First-principles data

non-crystalline SiO₂ with 4.1 surface OH groups per square nanometer, reaction [C6H6O3P]* + Ru(tmm)(CO)3 → [C6H6O3P]Ru(tmm)(CO)2* + CO (Ru(tmm)(CO)3 = tricarbonyl(trimethylenemethane)ruthenium) at a full inhibitor layer of phenylphosphonic acid (bound by PhPO3H2 + OH* → PC6H6O3* + H2O; 3.4 per nm²), lateral cell area 1.45 nm², under 10 Pa of gas
functional: transition-state theory on HSE06-D3(BJ)//r2SCAN+rVV10
remark: not checked against measurements; an unconfirmed saddle; one patch of a glass that a learned potential made; the slab has a lower form; with estimated vibrations
Arrhenius activation energy of the surface reaction starting from the adsorbed state at 250 °C: 1.83 eV
log10 of the rate constant from the adsorbed state in s⁻¹ at 250 °C: -5.7
log10 k_r (reverse reaction, k_r in s⁻¹) at 250 °C: 8.9
log10 of the reactive sticking coefficient at 250 °C: -18.5

bare TiN(100), reaction MoO2Cl2 → MoO2Cl2* (between the inhibitors) at a full inhibitor layer of butanoic acid (bound by nPrCOOH → C4H7O2* + ½ H2; 5.6 per nm²), less one molecule per cell,, 1.78 nm² cell, gas at 10 Pa
functional: transition-state theory on rev-vdW-DF2//r2SCAN+rVV10
remark: not checked against measurements; from a constrained structure, not a true saddle; the adsorbed precursor is ionized, so this holds only at about one per cell; the top may be a constrained point on the way into the layer; with estimated vibrations
Arrhenius activation energy of the surface reaction starting from the adsorbed state at 400 °C: 0.31 eV
log10 of the rate constant from the adsorbed state in s⁻¹ at 400 °C: 9.8
log₁₀ of the forward reaction rate per surface site (s⁻¹) at 400 °C, back reaction ignored: 1.1

non-crystalline HfO₂ with 6.7 surface OH groups per square nanometer, reaction Hf(NMe2)4 → HfC8H24N4(H)* (in which the surface's O-H bond parts, with what it took from the surface in brackets; Hf(NMe2)4 = tetrakis(dimethylamido)hafnium) at a full inhibitor layer of benzotriazole (bound by benzotriazole + OH* → C6H4N3* + H2O; 4.2 per nm²), lateral cell area 1.19 nm², under 10 Pa of gas
functional: transition-state theory on HSE06-D3(BJ)//r2SCAN+rVV10
remark: not checked against measurements; one patch of a glass that a learned potential made; the inhibitors move aside, over an unknown barrier; with estimated vibrations
Arrhenius activation energy of the surface reaction starting from the adsorbed state at 250 °C: 2.58 eV
log10 of the rate constant from the adsorbed state in s⁻¹ at 250 °C: -15.0
log10 of the reactive sticking coefficient at 250 °C: -27.0

pristine W(110), reaction C6H6N* + H2O → aniline + OH* at a full inhibitor layer of aniline (bound by aniline → C6H6N* + ½ H2; 2.7 per nm²), lateral cell area 1.48 nm², under 10 Pa of gas
functional: transition-state theory on r2SCAN+rVV10
remark: this method missed its lab check on layers' densities and losses
Arrhenius activation energy of the surface reaction starting from the adsorbed state at 250 °C: 0.33 eV
log10(ν / s⁻¹) of the reaction out of the adsorbed state at 250 °C: 11.1
log10 of the rate constant from the adsorbed state in s⁻¹ at 250 °C: 7.9
log10 k_r (reverse reaction, k_r in s⁻¹) at 250 °C: 4.7
E_A (Arrhenius) for volatile product desorption at 250 °C: 2.63 eV
log10 of the frequency factor for desorption of the gaseous product in s⁻¹ at 250 °C: 19.9

amorphous Al2O3 with 7.2 OH per nm², reaction O-H* + WOCl4 → O-WOCl3* + HCl at a full inhibitor layer of (dimethylamino)trimethylsilane (bound by SiMe3(NMe2) + H* → SiC3H9* + C2H7N; 2.7 per nm²), 1.11 nm² cell, gas at 10 Pa
functional: transition-state theory on rev-vdW-DF2//r2SCAN+rVV10
remark: not checked against measurements; one patch of a glass that a learned potential made; the slab has a lower form; with estimated vibrations
Arrhenius activation energy of the surface reaction starting from the adsorbed state at 400 °C: 1.20 eV
log10 of the rate constant from the adsorbed state in s⁻¹ at 400 °C: 3.0
log10 k_r (reverse reaction, k_r in s⁻¹) at 400 °C: 10.2
log10 of the reactive sticking coefficient at 400 °C: -10.5

m-ZrO₂(1̄11) hydroxylated with 4.5 bridging OH nm⁻², reaction O-H* + Ru(acac)3 → O-Ru(acac)2* + Hacac (Ru(acac)3 = tris(acetylacetonato)ruthenium), lateral cell area 1.33 nm², under 10 Pa of gas
functional: transition-state theory on rev-vdW-DF2//r2SCAN+rVV10
remark: this method missed its lab check on sticking probabilities; a lower, reacted state exists; crowded by its periodic images
Arrhenius activation energy of the surface reaction starting from the adsorbed state at 250 °C: 0.95 eV
log10 of the rate constant from the adsorbed state in s⁻¹ at 250 °C: 3.2
log10 k_r (reverse reaction, k_r in s⁻¹) at 250 °C: 3.9
log10 of the reactive sticking coefficient at 250 °C: -8.0

pristine Ru(0001), reaction [C4H9S]* + TiBr4 → Br* + [C4H9S]TiBr3 at a full inhibitor layer of butanethiol (bound by BuSH → C4H9S* + ½ H2; 5.7 per nm²), less one molecule per cell,, lateral cell area 1.57 nm², under 10 Pa of gas
functional: transition-state theory on optB88-vdW//r2SCAN+rVV10
remark: not checked against measurements; from a constrained structure, not a true saddle; the adsorbed precursor is ionized, so this holds only at about one per cell; the products lie above the transition state; the top may be a constrained point on the way into the layer; with estimated vibrations
Arrhenius activation energy of the surface reaction starting from the adsorbed state at 400 °C: 0.90 eV
log10 of the rate constant from the adsorbed state in s⁻¹ at 400 °C: 6.1

a-MoO₃ with 4.1 OH/nm² (Mo native oxide model), reaction Ru(EtCp)(dmpd) → RuC14H20* (in which its Ru-C bond parts; Ru(EtCp)(dmpd) = (2,4-dimethylpentadienyl)(ethylcyclopentadienyl)ruthenium), lateral cell area 1.46 nm², under 10 Pa of gas
functional: transition-state theory on r2SCAN+rVV10
remark: this method missed its lab check on sticking probabilities; a spin crossing wasn't calculated; an approximate top, which may be no true saddle; an electron probably moves on adsorption; its electronic state is in doubt; one patch of a glass that a learned potential made; the adsorbed molecule is an ion; the path was followed in a higher electronic state; with estimated vibrations
Arrhenius activation energy of the surface reaction starting from the adsorbed state at 250 °C: 0.82 eV
log10(ν / s⁻¹) of the reaction out of the adsorbed state at 250 °C: 12.3
log10 of the rate constant from the adsorbed state in s⁻¹ at 250 °C: 4.4
log₁₀ of the forward reaction rate per surface site (s⁻¹) at 250 °C, back reaction ignored: 3.9

w-CoO(0001) with a bridging OH density of 5.7 × 10¹⁴ cm⁻² (Co native oxide model), reaction [C4H10O3P]* + Ru(tmm)(CO)3 → [C4H10O3P]Ru(tmm)(CO)2* + CO (Ru(tmm)(CO)3 = tricarbonyl(trimethylenemethane)ruthenium) at a full inhibitor layer of butylphosphonic acid (bound by BuPO3H2 → PC4H10O3* + H*; 2.8 per nm²), lateral cell area 1.40 nm², under 10 Pa of gas
functional: transition-state theory on HSE06-D3(BJ)//r2SCAN+rVV10
remark: not checked against measurements; an unconfirmed saddle; with estimated vibrations
Arrhenius activation energy of the surface reaction starting from the adsorbed state at 250 °C: 1.87 eV
log10 of the rate constant from the adsorbed state in s⁻¹ at 250 °C: -5.0
log10 k_r (reverse reaction, k_r in s⁻¹) at 250 °C: 9.1
log10 of the reactive sticking coefficient at 250 °C: -17.7

a-Si₃N₄ with an areal density of 4.3 per nm² for NH₂ and 4.3 per nm² for NH, reaction C2H2N3* + H2O → triazole + OH* at a full inhibitor layer of 1,2,4-triazole (bound by triazole + NH2* → C2H2N3* + NH3; 3.4 per nm²), lateral cell area 1.16 nm², under 10 Pa of gas
functional: transition-state theory on optB88-vdW//r2SCAN+rVV10
remark: r2SCAN+rVV10 missed its lab check on layers' densities and losses; a higher saddle may lie on the way; a lower path may exist; its edge-sharing tetrahedra may be unusually reactive; one patch of a glass that a learned potential made; the slab has a lower form
Arrhenius activation energy of the surface reaction starting from the adsorbed state at 250 °C: 2.21 eV
log10 of the rate constant from the adsorbed state in s⁻¹ at 250 °C: -9.3
log10 k_r (reverse reaction, k_r in s⁻¹) at 250 °C: -15.3
log10 of the reactive sticking coefficient at 250 °C: -19.6

pristine Cu(111), reaction Cu-[C4H11Si]* + HfCl4 → Cu-HfCl3* + [C4H11Si]Cl at a full inhibitor layer of butylsilane (bound by SiH3(nBu) → SiC4H11* + ½ H2; 6.1 per nm²), less one molecule per cell,, lateral cell area 1.48 nm², under 10 Pa of gas
functional: transition-state theory on rev-vdW-DF2//r2SCAN+rVV10
remark: not checked against measurements; from a constrained structure, not a true saddle; with estimated vibrations
Arrhenius activation energy of the surface reaction starting from the adsorbed state at 250 °C: 2.34 eV
log10 of the rate constant from the adsorbed state in s⁻¹ at 250 °C: -9.8
log10 k_r (reverse reaction, k_r in s⁻¹) at 250 °C: 9.7
log10 of the reactive sticking coefficient at 250 °C: -23.5

amorphous RuO₂ film on Ru(0001) bearing 3.8 OH/nm² (model of the native oxide on Ru), reaction Ru(EtCp)2 → C14H17Ru* + H* (by C-H scission, on the surface's metal atoms; Ru(EtCp)2 = bis(ethylcyclopentadienyl)ruthenium) at a full inhibitor layer of aniline (bound by aniline + OH* → C6H6N* + H2O; 3.8 per nm²), less one molecule per cell,, lateral cell area 1.57 nm², under 10 Pa of gas
functional: transition-state theory on r2SCAN+rVV10
remark: not checked against measurements; its electronic state is in doubt; one patch of a glass that a learned potential made; other bonds change too; the inhibitors move aside, over an unknown barrier; with estimated vibrations
Arrhenius activation energy of the surface reaction starting from the adsorbed state at 250 °C: 0.95 eV
log10(ν / s⁻¹) of the reaction out of the adsorbed state at 250 °C: 13.5
log10 of the rate constant from the adsorbed state in s⁻¹ at 250 °C: 4.4
log10 k_r (reverse reaction, k_r in s⁻¹) at 250 °C: 10.0
log₁₀ of the forward reaction rate per surface site (s⁻¹) at 250 °C, back reaction ignored: 1.5

pristine Co(0001), reaction Ru(tmm)(CO)3 → Ru(tmm)(CO)2* + CO* (Ru(tmm)(CO)3 = tricarbonyl(trimethylenemethane)ruthenium) at a full inhibitor layer of (dimethylamino)trimethylsilane (bound by SiMe3(NMe2) → SiC5H14N* + ½ H2; 2.0 per nm²), lateral cell area 1.47 nm², under 10 Pa of gas
functional: transition-state theory on optB88-vdW//r2SCAN+rVV10
remark: not checked against measurements; from a constrained structure, not a true saddle; the inhibitors move aside, over an unknown barrier; the top may be a constrained point on the way into the layer; with estimated vibrations
Arrhenius activation energy of the surface reaction starting from the adsorbed state at 250 °C: 0.31 eV
log10 of the rate constant from the adsorbed state in s⁻¹ at 250 °C: 9.9
log10 k_r (reverse reaction, k_r in s⁻¹) at 250 °C: -1.3
log₁₀ of the forward reaction rate per surface site (s⁻¹) at 250 °C, back reaction ignored: 3.5